First-principles data

Co$_5$Al$_4$Si$_2$ in Immm by r²SCAN -> magnetic moment 0.00 μB/atom